DFT results

Cd6 Se1 Te5 [Cm, monoclinic] by DFT (PBEsol) (remark: without LO-TO splitting) => highest optical phonon frequency at Γ 175 cm-1
F6 Pb1 Zn1 [R-3, rhombohedral], ε_[1-100] = +2%, uniaxial by PBE0+SOC => calculated smallest valence-to-conduction band gap at the same k-point 4.925 eV, E(ε) − E(0) 0.485 meV/atom, σ (uniaxial, tension positive) 0.520 GPa
Ga1 Pd1 Ru1 Zr1 [F-43m, cubic] by r2SCAN-L => N(E) within ~0.2 eV of EF 0.696 states/eV per atom, ⟨vF⟩ 3.785 10⁵ m/s
Ge1 Mg2 N4 Si1 [Pc, monoclinic] by DFT (PBEsol) => hole conductivity effective mass (directional harmonic mean) 1.653 m_e, Voigt–Reuss–Hill shear modulus 93.07 GPa, polycrystalline Young's modulus (Hill) 235.3 GPa, maximum phonon frequency at Γ (simulation cell) 874.2 cm-1, ΔH_mix relative to MgSiN2 (Pna21) and MgGeN2 (Pna21) 2.700 meV/atom, ν (Hill average) 0.264